DFT results

Calculations on N-site C (C_N) in tetragonal AlGaNP [P-4m2, No. 115] (1 out of 8) with r²SCAN-L yield a density of states within about 0.4 eV of the Fermi level of 0.195 states/eV per atom.
With DFT (PBEsol), we obtain for orthorhombic Mg5Rh6V [Cmmm, No. 65] a density of states within about 0.4 eV of the Fermi level of 0.492 states/eV per atom.
Calculations on a neutral Cu-on-Ag antisite (site 1 of 3) in Au6Ag5Cu [Immm] (36-atom cell) with DFT (PBEsol) yield a density of states within about 0.4 eV of the Fermi level of 0.270 states/eV per atom.
With r²SCAN+rVV10, we obtain for a neutral Ta-on-Co antisite defect (Ta_Co) in cubic CoFeTaTi [F-43m, No. 216] (simulation box of 32 atoms) a density of states within about 0.4 eV of the Fermi level of 0.625 states/eV per atom, a spin polarisation near the Fermi level of 49.77 % and a largest spin moment on one atom of 1.491 μB.
With hybrid DFT (HSE06), we obtain for tetragonal In2ScZr9 [P4/mmm, No. 123] a density of states within about 0.4 eV of the Fermi level of 0.837 states/eV per atom.
Calculations on rhombohedral In4Pd3Pt [R3, No. 146] with AM05 yield a density of states within about 0.4 eV of the Fermi level of 0.305 states/eV per atom.
With hybrid DFT (HSE06), we obtain for Ga substituting for Ge (next to 2 C and 2 Ge) in Ge4SiC [I-4m2] (1 in 20) a density of states within about 0.4 eV of the Fermi level of 0.104 states/eV per atom.
Calculations on In-site Cd (Cd_In) (site 1 of 2) in tetragonal Au12CrIn3 [P4/mmm, No. 123] (1 out of 6) with WC yield a density of states within about 0.4 eV of the Fermi level of 0.365 states/eV per atom, a spin polarisation near the Fermi level of 0.87 %, a net spin moment of the cell of 8.628 μB and a largest spin moment on one atom of 3.828 μB.
Calculations on ZrVNi [Amm2] with DFT (r2SCAN) yield a density of states within about 0.4 eV of the Fermi level of 1.105 states/eV per atom.
Calculations on Ni-site Al (Al_Ni) (site 2 of 4) in monoclinic Ni7Zn3 [C2/m, No. 12] (7.14% Al doping) with BEEF-vdW yield a density of states within about 0.4 eV of the Fermi level of 0.953 states/eV per atom, a spin polarisation near the Fermi level of -10.07 %, a net spin moment of the cell of 1.093 μB and a largest spin moment on one atom of 0.147 μB.
Calculations on a neutral Cr vacancy in Hf2CrMn3 [R-3m] (24-atom cell) with DFT (PBEsol) yield a density of states within about 0.4 eV of the Fermi level of 1.188 states/eV per atom, a spin polarisation near the Fermi level of 10.85 %, a net spin moment of the cell of 3.941 μB and a largest spin moment on one atom of 0.508 μB.
Calculations on Mn-site Zn (Zn_Mn) in tetragonal BaMn2O5Sr [P4/mmm, No. 123] (1 out of 8) with r²SCAN+rVV10 (remark: not the ground state) yield a density of states within about 0.4 eV of the Fermi level of 0.145 states/eV per atom, a spin polarisation near the Fermi level of 99.24 %, a net spin moment of the cell of 27 μB and a largest spin moment on one atom of 3.419 μB.
With DFT (r2SCAN), we obtain for Co-site Ir (Ir_Co) (next to 4 Co and 8 Pt) in tetragonal Co3FePt4 [I4/mmm, No. 139] (1 out of 12) a density of states within about 0.4 eV of the Fermi level of 0.676 states/eV per atom, a spin polarisation near the Fermi level of -47.24 % and a largest spin moment on one atom of 3.323 μB.
With hybrid DFT (HSE06), we obtain for a neutral Rh interstitial in Y3IrRhPtZn3 [P3] (27-atom cell) a density of states within about 0.4 eV of the Fermi level of 0.411 states/eV per atom.
Calculations on tetragonal C4NbTa2V [I-4m2, No. 119] with r²SCAN+SOC yield a density of states within about 0.4 eV of the Fermi level of 0.439 states/eV per atom.
Calculations on a neutral Zr self-interstitial (Zr_i) in hexagonal AlC3Zr4 [P63/mmc, No. 194] (simulation box of 48 atoms) with DFT (r2SCAN) yield a density of states within about 0.4 eV of the Fermi level of 0.228 states/eV per atom.